{"compound": "amorphous Al2O3 film surface with an areal OH density of 7.2/nm²", "system": "reaction O-H* + Si(nPr)Cl3 → O-Si(nPr)Cl2* + HCl (Si(nPr)Cl3 = trichloro(propyl)silane), in-plane cell area 1.11 nm²", "method": "rev-vdW-DF2//r²SCAN+rVV10", "remark": "r2SCAN+rVV10 missed its lab check on barriers; one patch of a glass that a learned potential made; other bonds change too; the slab has a lower form", "apparent barrier (transition state vs. separated reactants) [eV]": -0.57}
{"compound": "clean Ru(0001)", "system": "reaction [CH2O3S]H* + RuO4 → [CH2O3S]ORuO2(OH)* at a full inhibitor layer of methanesulfonic acid (bound by MeSO3H → CH3SO3* + ½ H2; 5.7 per nm²), in-plane cell area 1.57 nm²", "method": "optB88-vdW//r²SCAN+rVV10", "remark": "not checked against measurements", "apparent barrier (transition state vs. separated reactants) [eV]": -0.20, "energy change of reaction from isolated reactants to adsorbed products [eV]": -1.72}
{"compound": "amorphous SiO2 film surface with an areal OH density of 4.1/nm²", "system": "reaction O-H* + Hf(NMe2)4 → O-Hf(NMe2)3* + HNMe2 (Hf(NMe2)4 = tetrakis(dimethylamido)hafnium) at a full inhibitor layer of dichlorodimethylsilane (bound by SiMe2Cl2 + H* → SiC2H6Cl* + HCl; 2.8 per nm²), less one molecule per cell,, in-plane cell area 1.45 nm²", "method": "r²SCAN+rVV10", "remark": "not checked against measurements; from a constrained structure, not a true saddle; one patch of a glass that a learned potential made; the slab has a lower form", "apparent barrier (transition state vs. separated reactants) [eV]": -0.75, "surface reaction barrier starting from the adsorbed state [eV]": 0.06}
{"compound": "bare Mo(110)", "system": "reaction [C3H5O]* + MoCl5 → Cl* + [C3H5O]MoCl4* at a full inhibitor layer of acetone (bound by acetone → C3H5O* + ½ H2; 4.6 per nm²), 1.54 nm² cell", "method": "r²SCAN+rVV10", "remark": "not checked against measurements; the top may be a constrained point on the way into the layer", "apparent barrier (transition state vs. separated reactants) [eV]": -1.64}
{"compound": "amorphous TiO2 film surface with an areal OH density of 4.1/nm²", "system": "reaction O-H* + MoCl5 → O-MoCl4* + HCl at a full inhibitor layer of (dimethylamino)trimethylsilane (bound by SiMe3(NMe2) + H* → SiC3H9* + C2H7N; 3.4 per nm²), less one molecule per cell,, in-plane cell area 1.46 nm²", "method": "HSE06-D3(BJ)//r²SCAN+rVV10", "remark": "not checked against measurements; one patch of a glass that a learned potential made", "apparent barrier (transition state vs. separated reactants) [eV]": -0.31, "surface reaction barrier starting from the adsorbed state [eV]": 0.76, "transition-state energy difference between the inhibited and uninhibited surfaces (inhibited − uninhibited, each at its best site) [eV]": 0.81, "energy change of reaction from isolated reactants to adsorbed products [eV]": -1.68, "ΔE, separated reactants → separated products [eV]": -1.36}
{"compound": "clean W(110)", "system": "reaction HfCp2Cl2 → C10H9Cl2Hf* + H* (by C-H scission; HfCp2Cl2 = dichlorobis(cyclopentadienyl)hafnium) at a full inhibitor layer of (dimethylamino)trimethylsilane (bound by SiMe3(NMe2) → SiC5H14N* + ½ H2; 2.0 per nm²), in-plane cell area 1.48 nm²", "method": "optB88-vdW//r²SCAN+rVV10", "remark": "not checked against measurements; the inhibitors move aside, over an unknown barrier; the top may be a constrained point on the way into the layer", "apparent barrier (transition state vs. separated reactants) [eV]": -0.19, "transition-state energy difference between the inhibited and uninhibited surfaces (inhibited − uninhibited, each at its best site) [eV]": 1.35}
{"compound": "monoclinic ZrO2(-111), hydroxylated (4.5 bridging OH per nm²)", "system": "reaction Ru(tmm)(CO)3 → Ru(tmm)(CO)2* + CO (Ru(tmm)(CO)3 = tricarbonyl(trimethylenemethane)ruthenium) at a full inhibitor layer of trimethoxy(propyl)silane (bound by Si(nPr)(OMe)3 + H* → SiC5H13O2* + CH4O; 2.3 per nm²), in-plane cell area 1.33 nm²", "method": "optB88-vdW//r²SCAN+rVV10", "remark": "not checked against measurements; from a constrained structure, not a true saddle", "apparent barrier (transition state vs. separated reactants) [eV]": 4.91, "surface reaction barrier starting from the adsorbed state [eV]": 5.49, "transition-state energy difference between the inhibited and uninhibited surfaces (inhibited − uninhibited, each at its best site) [eV]": 4.28}
{"compound": "β-Si3N4(0001) with surface group densities of 6.0 nm⁻² (OH) and 6.0 nm⁻² (NH)", "system": "reaction O-H* + MoO2Br2 → O-MoO2Br* + HBr, in-plane cell area 1.50 nm²", "method": "ωB97M-V//r²SCAN+rVV10 with a CCSD(T) cluster correction", "remark": "r2SCAN+rVV10 missed its lab check on barriers; the slab has a lower form", "apparent barrier (transition state vs. separated reactants) [eV]": 0.20}
{"compound": "bare Cu(111)", "system": "reaction [C8H17S]* + HfCp(NMe2)3 → NMe2* + [C8H17S]Hf(C5H5)(NMe2)2 (HfCp(NMe2)3 = (cyclopentadienyl)tris(dimethylamido)hafnium) at a full inhibitor layer of 1-octanethiol (bound by OctSH → C8H17S* + ½ H2; 6.1 per nm²), less one molecule per cell,, 1.48 nm² cell", "method": "optB88-vdW//r²SCAN+rVV10", "remark": "not checked against measurements; a lower path may exist; from a constrained structure, not a true saddle", "apparent barrier (transition state vs. separated reactants) [eV]": 5.77, "surface reaction barrier starting from the adsorbed state [eV]": 6.58}
{"compound": "amorphous-like RuO2 layer on Ru(0001) with 3.8 surface OH per nm² (modelling Ru's native oxide)", "system": "reaction MoCl5 → MoCl4* + Cl* at a full inhibitor layer of acetic acid (bound by AcOH + OH* → C2H3O2* + H2O; 3.8 per nm²), less one molecule per cell,, in-plane cell area 1.57 nm²", "method": "optB88-vdW//r²SCAN+rVV10", "remark": "not checked against measurements; its electronic state is in doubt; one patch of a glass that a learned potential made; the reference layer relaxed to a lower form", "apparent barrier (transition state vs. separated reactants) [eV]": -1.54, "surface reaction barrier starting from the adsorbed state [eV]": 0.30, "transition-state energy difference between the inhibited and uninhibited surfaces (inhibited − uninhibited, each at its best site) [eV]": 0.45, "energy change of reaction from isolated reactants to adsorbed products [eV]": -1.87}
{"compound": "clean (100)-oriented TiN surface", "system": "reaction Mo(NtBu)2(NMe2)2 → Mo(NtBu)2(NMe2)* + NMe2* (Mo(NtBu)2(NMe2)2 = bis(tert-butylimido)bis(dimethylamido)molybdenum) at a full inhibitor layer of pyridine (bound by pyridine → C5H4N* + ½ H2; 4.5 per nm²), less one molecule per cell,, in-plane cell area 1.78 nm²", "method": "r²SCAN+rVV10", "remark": "not checked against measurements; from a constrained structure, not a true saddle", "apparent barrier (transition state vs. separated reactants) [eV]": 0.56, "surface reaction barrier starting from the adsorbed state [eV]": 1.30, "transition-state energy difference between the inhibited and uninhibited surfaces (inhibited − uninhibited, each at its best site) [eV]": 3.59}
{"compound": "amorphous HfO2 film surface with an areal OH density of 6.7/nm²", "system": "reaction MoO2Cl2 → MoO2Cl* + Cl* at a full inhibitor layer of ethanol (bound by EtOH + OH* → C2H5O* + H2O; 5.9 per nm²), in-plane cell area 1.19 nm²", "method": "rev-vdW-DF2//r²SCAN+rVV10", "remark": "not checked against measurements; one patch of a glass that a learned potential made", "apparent barrier (transition state vs. separated reactants) [eV]": 0.83, "surface reaction barrier starting from the adsorbed state [eV]": 1.29, "transition-state energy difference between the inhibited and uninhibited surfaces (inhibited − uninhibited, each at its best site) [eV]": 2.17, "energy change of reaction from isolated reactants to adsorbed products [eV]": 0.73}
{"compound": "vitreous Si2N2O", "system": "reaction Si-N + HF → Si-F + H-N of one molecule with one Si-N bond, average of 3 typical bonds", "method": "r²SCAN+rVV10", "remark": "barely checked against measurements; a learned potential made the glass; probably about 0.2 eV too low, to judge by coupled cluster on molecules; many such bonds gave no path; at some sites the attacked bond doesn't fully break", "ETS (vs. free gas + empty glass) [eV]": 1.39, "energy barrier relative to the most stable pre-reaction complex at the bond [eV]": 1.87}
{"compound": "clean Si(001)-2×1 with a single As atom at the nearest non-bonded equivalent surface site", "system": "reaction AsH3(g) → AsH2* + H* (dissociative adsorption) at the two atoms of one dimer (bare Si and bare Si), in-plane supercell area 2.36 nm²", "method": "rev-vdW-DF2//r²SCAN+rVV10", "remark": "r2SCAN+rVV10 missed its lab check on barriers; a lower path may exist", "apparent activation energy (TS relative to the separated reactants) [eV]": -0.26, "reverse barrier [eV]": 2.07}